Calculated properties

crystal & case & theory & shortest distance from the molecule's Cl to the surface's W [Å] & shortest distance from the molecule's Hf to the surface's W [Å] & height of the precursor's Hf above the undisturbed layer's top heavy atom [Å] & net Bader charge of the adsorbed molecule [e] \\
\hline
clean W(110) surface & HfCl4 adsorbed on a full inhibitor layer of 1,3-diisopropylimidazol-2-ylidene (bound by IiPr → C9H15N2* + ½ H2; 1.3 per nm²), less one molecule per cell,, slab cell with a surface area of 1.48 nm² & r2SCAN+rVV10 & 2.60 & 2.54 & -1.3 & -0.95 \\